formula & system & functional & remark & (0/-1) charge transition level above the VBM of Si0.75Ge0.25 [eV] \\
\hline
H_i near the SiO2/Si0.75Ge0.25(001) interface, Si0.75Ge0.25 coherently strained to Si & d = 5.4 Å from interface 1 into a-SiO2, bonding: 1 O (q = +1), 1 Si (q = -1) & r²SCAN & one site in one model; one charge is only metastable; its depth differs with its charge; the same calculation in HSE06 missed its lab check & -0.10 \\